First-principles data

compound	symmetry	case	method	remark	result
Sn2Ge3STe4	Cm	Li substituting for Ge (6-fold site), 1 in 9	HSE06 hybrid DFT	-	substitutional energy -1.6 eV
MnRh2Ga intermetallic	P4/mmm	Al substituting for Ga, 1 in 8	r2SCAN meta-GGA	-	unit-cell parameter a 4.248 Å; lattice constant c 3.030 Å; avg. dopant–NN distance (8 neighbors) 2.605 Å; atomic volume change ΔΩ/Ω_0 -0.141 %
Sc4MoAl3	I4/mmm	neutral Sc-on-Al antisite (8-fold site), 32-atom cell	r2SCAN meta-GGA	-	mean outward NN displacement Δr around the defect 0.097 Å; maximum atomic displacement in the host lattice 0.204 Å
Ti2Ni2InSb	I-42d	-	DFT (PBEsol)	doubtful	hole effective mass (harmonic mean over directions) 0.949 mₑ
indium bismuth oxide (InBiO4)	P2/c	Zn substituting for In, 1 in 4	DFT (PBEsol)	-	M_tot per cell 1.074 μB; maximum local spin moment 0.219 μB
hafnium telluride (Hf5Te4)	I4/m	(101) surface, 7.0 Å film	HSEsol	-	DOS near E_F (about ±0.2 eV) 0.554 states/eV per atom
cadmium gallium hafnium oxide (CdGa2HfO6)	P-3m1	(10-10) surface, 8.9 Å film	DFT-LDA	-	CBM depth below vacuum 4.6 eV
Ba2F2BrI	P4mm	neutral Br vacancy, 24-atom cell, from the pure elements	r2SCAN meta-GGA	-	formation energy 4.5 eV
CdHg2S3	Imm2	(010) surface, 12.4 Å film	r2SCAN meta-GGA	-	valence band maximum below the vacuum level 6.0 eV
zirconium tungsten cobalt silicide (ZrWCoSi2)	I-4m2	(100) surface, 7.5 Å film	DFT (PBEsol)	-	surface energy 2.2 J/m2
hafnium vanadium tin sulfide (HfV2SnS8)	Pm	-	BEEF-vdW	doubtful: it relaxed to a cell whose proportions differ from the given one's by over 8%	magnetization M 0.2 μB per atom
HfPt2 intermetallic	-	film, in (101) orientation,, about 13 Å thick ({301} on the underlying tetragonal axes), with Ni for the outermost Pt	HISS+SOC	-	computed band gap 0.0 eV
HfPo	P63/mmc	(11-20) surface, 9.3 Å film	r2SCAN meta-GGA	-	work function 3.7 eV
La2RuCo3 intermetallic	P6_3/mmc	-	DFT (PBEsol)	-	atomic volume 16 Å3/atom
cadmium mercury zinc telluride (CdHgZn2Te4)	Amm2	neutral Cd vacancy, 32-atom cell	WC	doubtful: the moment doesn't fit the electron count, so bands are partly filled on this k-mesh	M_tot per cell 0.849 μB; maximum local spin moment 0.150 μB
Ca2RhZn3	R-3m	-	r2SCAN meta-GGA	-	unit-cell parameter a 5.390 Å; lattice constant c 13.34 Å
MgCdSSe (100) surface	Pmn2_1	6.2 Å film	r²SCAN+rVV10	doubtful: it includes the strain energy of another functional's geometry	surface energy 0.6 J/m2
SnGe5S4Se8	-	nanosheet	DFT (PBEsol)	-	CBM depth below vacuum 5.6 eV
Ti12Al2SnPb intermetallic	P3m1	-	PET-OMAD-S (machine-learned potential)	-	E_form -0.3 eV per atom
SrMg2Ti2O7	Imm2	neutral O vacancy (next to 2 Ti), 24-atom cell	DD-r²SCANH	-	computed maximum gap around the Fermi energy 2.384 eV; computed E_LUMO − E_HOMO 1.805 eV
palladium copper arsenide (Pd4Cu3As)	I4/mmm	-	r²SCAN+D3(BJ)-ATM	-	DOS near E_F (about ±0.4 eV) 0.395 states/eV per atom
RaB2PbO6	R-3	neutral O interstitial, 40-atom cell	r²SCAN+rVV10	-	M_tot per cell 2 μB; maximum local spin moment 0.794 μB
aluminum indium gallium oxide (AlInGa2O6)	P3_1	-	r2SCAN meta-GGA	-	effective mass of electrons 0.36 mₑ
SnGeSi4	P-3m1	-	HSE06 hybrid DFT	-	DOS near E_F (about ±0.4 eV) 0.045 states/eV per atom
BaSr2FeO5	Immm	-	HSE06 hybrid DFT	-	DOS near E_F (about ±0.2 eV) 0.241 states/eV per atom; spin polarization near E_F 100 %; maximum local spin moment 3.675 μB
Ba3Sr3Mg3ZnHg2N3	Pmmm	-	DFT (PBEsol)	-	DOS near E_F (about ±0.4 eV) 0.619 states/eV per atom; maximum zone-centre phonon frequency ω_max of the modelled cell 566.2 1/cm; formation energy referenced to the Pmmm phases of BaSrMgZnN and BaSrMgHgN 1.398 meV atom⁻¹
europium silver silicide (EuAg2Si2)	Fmmm	-	PBEsol+SOC	-	magnetization M 1.3 μB per atom
Ni10HgAu intermetallic	C2/m	-	HSE06 hybrid DFT	doubtful: the cell isn't fully relaxed	computed band gap 0.0 eV
W2MoS6	Cm	-	PET-OMat-S+D3(BJ) (machine-learned potential)	-	atomic volume 18 Å3/atom
Sb2STe2	Pm	nanosheet, 1 layer	DFT-LDA	-	hole effective mass (harmonic mean over directions) 0.510 mₑ
cobalt aluminide (11-20) surface	P3m1	5.3 Å film	HSE03	-	maximum local spin moment 2.029 μB
barium aluminum titanium oxide (BaAl2Ti2O8)	P-3	(10-11) surface, 4.1 Å film	HSE06 hybrid DFT	-	⟨d_NN⟩ 1.766 Å; slab thickness between the outermost nuclei 2.507 Å; minimum atomic pair distance r_min 1.681 Å